r²SCAN run on Fe₄MnSi₃ (Amm2, #38), Seᵢ finished: Se–host binding energy for a single guest atom = -2.57 eV, relaxation volume of one Se interstitial = 12.9 Å³, change in total magnetic moment of the cell on adding one Se atom = -3.95 μB